First-principles data

According to AM05, the (111) surface of fluorite-type CoSi2 (Fm-3m) (15.4 Å film) has an electronic DOS in a window of about ±0.2 eV centered on the Fermi energy of 0.454 states/eV per atom.

According to DFT-PBE, the (010) surface of SnSi2Ge3 (Imm2) (6.1 Å film with H-terminated surfaces) has a centre-to-centre vertical distance between the film's highest and lowest atoms other than hydrogen of 4.255 Å and a shortest distance between non-H atoms of 2.406 Å.